Simulation summary

- TaNbSn intermetallic [#107]: r²SCAN+SOC DOS near EF (about ±0.2 eV) 0.414 states/eV per atom, average Fermi velocity 4.694 10⁵ m/s
- LaGa3 [C2/m], (001) surface, 6.9 Å film: GGA-PBEsol DOS near EF (about ±0.2 eV) 0.668 states/eV per atom
- ScTa4Fe5 intermetallic [#123], (1 1 0) surface plane, 6.4 Å film: GGA-PBEsol DOS near EF (about ±0.2 eV) 0.942 states/eV per atom, largest on-site spin moment 0.000 μB
- Sc2Cu2Sn [P4/mbm]: HSE DOS near EF (about ±0.2 eV) 0.303 states/eV per atom
- ScAg8 intermetallic [#139], (1 1 0) surface plane, 6.1 Å film: HSE DOS near EF (about ±0.2 eV) 0.357 states/eV per atom
- Ba2LaAu intermetallic [#99], (1 1 0) surface plane, 11.1 Å film: r²SCAN DOS near EF (about ±0.2 eV) 1.234 states/eV per atom
- Mg3ScNi4 [P4/mmm]: r²SCAN DOS near EF (about ±0.2 eV) 0.583 states/eV per atom
- SnMoSe4 [Cm], sheet, 2 layers: DFT-LDA DOS near EF (about ±0.2 eV) 0.413 states/eV per atom
- Pd2NiAu [R-3m], (10-10) surface, 4.0 Å film: r²SCAN DOS near EF (about ±0.2 eV) 0.653 states/eV per atom, spin polarisation near the Fermi level -45.46 %, largest on-site spin moment 1.246 μB
- Sr3AgIn intermetallic [#63], (0 0 1) surface plane, 5.6 Å film: r²SCAN (remark: doubtful) DOS near EF (about ±0.2 eV) 0.909 states/eV per atom
- Co2AgSn4 intermetallic [#166], (10-11) surface plane, 7.1 Å film: r²SCAN DOS near EF (about ±0.2 eV) 0.631 states/eV per atom
- zirconium vanadium carbide (ZrV3C4) [#166], (11-20) surface plane, 4.5 Å film: HSE DOS near EF (about ±0.2 eV) 0.337 states/eV per atom